Q: What does hybrid DFT (HSE06) give for Ti2Ge5C7 (space group R3m)?
A: The V/N is 12 Å³/atom.

Task: estimate the DFT (r2SCAN) result for As2TlO4F (space group C2/m) (remark: doubtful: it relaxed to a cell whose proportions differ from the given one's by over 8%).
Answer: V/N 13 Å³/atom